1. solid Mg(thf)(C5H5)2, molecular crystal, space group C2/c, 2 formula units per primitive cell: PBE0-D4//rev-vdW-DF2 (remark: the same calculation in rev-vdW-DF2 missed its lab check on differences between like compounds; melting and decomposition are ignored; this method overstates metal-organics' vapor pressures, on average over tenfold; a very soft mode may overstate the entropy and pressure) log10 of the vapor pressure in Pa (25 °C) -0.4, log10 of the vapor pressure in Pa (75 °C) 2.3, log10 of the vapor pressure in Pa (125 °C) 4.3, log10 of the vapor pressure in Pa (175 °C) 5.8, sublimation temperature at a vapor pressure of 1 Torr 345 K
2. solid C15H30N3O6Sb (SMILES CCN(CC)C(=O)[O][Sb]([O]C(=O)N(CC)CC)[O]C(=O)N(CC)CC), molecular crystal, space group R-3, Z = 2 in the primitive cell: r²SCAN+rVV10//rev-vdW-DF2 (remark: the same calculation in rev-vdW-DF2 missed its lab check on differences between like compounds; melting and decomposition are ignored) log10 of the vapor pressure in Pa (25 °C) -10.9, log10 of the vapor pressure in Pa (150 °C) -1.2, log10 of the vapor pressure in Pa (200 °C) 1.2, log10 of the vapor pressure in Pa (250 °C) 3.2, sublimation temperature at a vapor pressure of 1 Torr 495 K
3. Se2Cl2 crystal, molecular crystal, space group P21/c, Z = 4 in the primitive cell: PBE0-D4//rev-vdW-DF2 (remark: the same calculation in rev-vdW-DF2 missed its lab check on differences between like compounds; melting and decomposition are ignored; the crystal's bond lengths may be wrong, to judge by measurements) log10 of the vapor pressure in Pa (-25 °C) 0.8, log10 of the vapor pressure in Pa (25 °C) 3.1, log10 of the vapor pressure in Pa (75 °C) 4.7, sublimation temperature at a vapor pressure of 1 Torr 275 K
4. solid Zr2(C6H15NSi)2(NMe2)4 (C6H15NSi has SMILES CC(C)(C)[Si](C)(C)[N-2]), molecular crystal, space group P21/c, 2 formula units per primitive cell: PBE0-D4//rev-vdW-DF2 (remark: the same calculation in rev-vdW-DF2 missed its lab check on differences between like compounds; melting and decomposition are ignored; this method overstates metal-organics' vapor pressures, on average over tenfold) log10 of the vapor pressure in Pa (25 °C) -1.2, log10 of the vapor pressure in Pa (125 °C) 4.2, log10 of the vapor pressure in Pa (175 °C) 5.9, log10 of the vapor pressure in Pa (225 °C) 7.3
5. solid Pt(C8H8NO)2 (C8H8NO has SMILES CC([O-])=Cc1ccccn1), molecular crystal, P21/c symmetry, primitive-cell Z = 2, hypothetical structure with the Pd analogue as template: PBE0-D4//rev-vdW-DF2 (remark: the same calculation in rev-vdW-DF2 missed its lab check on differences between like compounds; melting and decomposition are ignored; this method overstates metal-organics' vapor pressures, on average over tenfold) log10 of the vapor pressure in Pa (25 °C) -6.9, log10 of the vapor pressure in Pa (175 °C) 1.3, log10 of the vapor pressure in Pa (225 °C) 3.0, log10 of the vapor pressure in Pa (275 °C) 4.3, sublimation temperature at a vapor pressure of 1 Torr 471 K
6. Fe3(CO)9Te2 crystal, molecular crystal, space group P-1, Z = 2 in the primitive cell: r²SCAN-D4//rev-vdW-DF2 (remark: the same calculation in rev-vdW-DF2 missed its lab check on differences between like compounds; melting and decomposition are ignored; this method overstates metal-organics' vapor pressures, on average over tenfold) log10 of the vapor pressure in Pa (25 °C) -2.1, log10 of the vapor pressure in Pa (50 °C) -0.5, log10 of the vapor pressure in Pa (100 °C) 1.9, log10 of the vapor pressure in Pa (150 °C) 3.8, sublimation temperature at a vapor pressure of 1 Torr 378 K
7. solid Cr(C7H5N)2 (C7H5N has SMILES N#Cc1ccccc1), molecular crystal, space group P21/c, Z = 4 in the primitive cell: PBE0-D4//rev-vdW-DF2 (remark: the same calculation in rev-vdW-DF2 missed its lab check on differences between like compounds; melting and decomposition are ignored; this method overstates metal-organics' vapor pressures, on average over tenfold) log10 of the vapor pressure in Pa (25 °C) -3.0, log10 of the vapor pressure in Pa (125 °C) 1.9, log10 of the vapor pressure in Pa (175 °C) 3.5, log10 of the vapor pressure in Pa (225 °C) 4.7, sublimation temperature at a vapor pressure of 1 Torr 406 K
8. solid Cu4(C3F5O2)4 (C3F5O2 has SMILES O=C([O-])C(F)(F)C(F)(F)F), crystalline molecular solid, P-1, 2 formula units per primitive unit cell, crystallographic disorder removed in the model: rev-vdW-DF2 (remark: this method missed its lab check on differences between like compounds; melting and decomposition are ignored; this method overstates metal-organics' vapor pressures, on average over tenfold; the crystal's bond lengths may be wrong, to judge by measurements; a very soft mode may overstate the entropy and pressure; this functional's sublimation energies depend on the pseudopotentials) log10 of the vapor pressure in Pa (100 °C) 0.1
9. solid Sr(C5Me5)2(thf)2, molecular crystal, space group C2/c, Z = 4 in the primitive cell: PBE0-D4//rev-vdW-DF2 (remark: the same calculation in rev-vdW-DF2 missed its lab check on differences between like compounds; melting and decomposition are ignored; this method overstates metal-organics' vapor pressures, on average over tenfold) log10 of the vapor pressure in Pa (25 °C) -6.5, log10 of the vapor pressure in Pa (225 °C) 3.6, log10 of the vapor pressure in Pa (275 °C) 5.0, log10 of the vapor pressure in Pa (325 °C) 6.1, sublimation temperature at a vapor pressure of 1 Torr 453 K
10. solid Al2(hmds)2(Me)2(NH2)2, molecular crystal, P21/c symmetry, primitive-cell Z = 2, hypothetical structure with the Ga analogue as template: rev-vdW-DF2 (remark: this method missed its lab check on differences between like compounds; melting and decomposition are ignored; this method overstates metal-organics' vapor pressures, on average over tenfold; a very soft mode may overstate the entropy and pressure; this functional's sublimation energies depend on the pseudopotentials) log10 of the vapor pressure in Pa (25 °C) -7.1, log10 of the vapor pressure in Pa (125 °C) -0.3, log10 of the vapor pressure in Pa (175 °C) 1.9, log10 of the vapor pressure in Pa (225 °C) 3.6, sublimation temperature at a vapor pressure of 1 Torr 454 K
11. solid Mg4(OiPr)4(Me)4, molecular crystal, space group P2/c, 2 formula units per primitive cell: r²SCAN-D4//rev-vdW-DF2 (remark: the same calculation in rev-vdW-DF2 missed its lab check on differences between like compounds; melting and decomposition are ignored; this method overstates metal-organics' vapor pressures, on average over tenfold) log10 of the vapor pressure in Pa (25 °C) -3.6, log10 of the vapor pressure in Pa (125 °C) 1.9, log10 of the vapor pressure in Pa (175 °C) 3.7, log10 of the vapor pressure in Pa (225 °C) 5.1, sublimation temperature at a vapor pressure of 1 Torr 404 K
12. solid (C5H4tBu)2MoH2, molecular crystal, space group P-1, Z = 2 in the primitive cell: r²SCAN+rVV10//rev-vdW-DF2 (remark: the same calculation in rev-vdW-DF2 missed its lab check on differences between like compounds; melting and decomposition are ignored) log10 of the vapor pressure in Pa (25 °C) -4.0, log10 of the vapor pressure in Pa (75 °C) -1.0, log10 of the vapor pressure in Pa (125 °C) 1.3, log10 of the vapor pressure in Pa (175 °C) 3.0, sublimation temperature at a vapor pressure of 1 Torr 421 K
13. solid Sn3(Me)6S3, P43212 molecular crystal, primitive cell of 4 formula units: rev-vdW-DF2 (remark: this method missed its lab check on differences between like compounds; melting and decomposition are ignored; this method overstates metal-organics' vapor pressures, on average over tenfold; this functional's sublimation energies depend on the pseudopotentials) log10 of the vapor pressure in Pa (25 °C) -2.4, log10 of the vapor pressure in Pa (75 °C) 0.4, log10 of the vapor pressure in Pa (125 °C) 2.5, log10 of the vapor pressure in Pa (175 °C) 4.2, sublimation temperature at a vapor pressure of 1 Torr 387 K
14. solid Au(CNtBu)(CF3) (CF3 has SMILES F[C-](F)F), crystalline molecular solid, P21/c, 8 formula units per primitive unit cell, crystallographic disorder removed in the model: PBE0-D4//rev-vdW-DF2 (remark: the same calculation in rev-vdW-DF2 missed its lab check on differences between like compounds; melting and decomposition are ignored; this method overstates metal-organics' vapor pressures, on average over tenfold; a very soft mode may overstate the entropy and pressure) log10 of the vapor pressure in Pa (25 °C) -1.9, log10 of the vapor pressure in Pa (75 °C) 0.6, log10 of the vapor pressure in Pa (125 °C) 2.4, log10 of the vapor pressure in Pa (175 °C) 3.8, sublimation temperature at a vapor pressure of 1 Torr 389 K